First-principles data

formula & space group & system & method & average hole effective mass (HSE06) [m_e] \\
\hline
Al2Te3 & Cc & carriers: holes & HSE06 with spin-orbit coupling where it matters, averaged at 300 K, over all directions & 0.55 \\
MgZnBe2Se4 & Pc & carriers: holes & HSE06 with spin-orbit coupling where it matters, averaged at 300 K, over all directions & 0.83 \\
TlInS2 & C2/c & carriers: holes & HSE06 with spin-orbit coupling where it matters, averaged at 300 K, over all directions & 0.42 \\
chalcopyrite ZnSiAs2 & I-42d & - & HSE06 with spin-orbit coupling where it matters, averaged at 300 K, over all directions & 0.37 \\
BeGeN2 & Pmc21 & carriers: holes & HSE06 with spin-orbit coupling where it matters, averaged at 300 K, over all directions & 0.99 \\
Ag2MgSn2Cl8 & P-1 & - & HSE06 with spin-orbit coupling where it matters, averaged at 300 K, over all directions & 1.45 \\
CdZnSi2As4 & I-4 & - & HSE06 with spin-orbit coupling where it matters, averaged at 300 K, over all directions & 0.44 \\
AgMgAlTe3 & C2221 & carriers: holes & HSE06 with spin-orbit coupling where it matters, averaged at 300 K, over all directions & 0.74 \\
CdSiAs2 & Pna21 & carriers: holes & HSE06 with spin-orbit coupling where it matters, averaged at 300 K, over all directions & 0.36 \\
MgBe2Te3 & Cmc21 & carriers: holes & HSE06 with spin-orbit coupling where it matters, averaged at 300 K, over all directions & 0.54 \\
AgCuMgSiTe3Se & P1 & - & HSE06 with spin-orbit coupling where it matters, averaged at 300 K, over all directions & 0.47 \\
Mg3SeS2 & Immm & - & HSE06 with spin-orbit coupling where it matters, averaged at 300 K, over all directions & 0.71 \\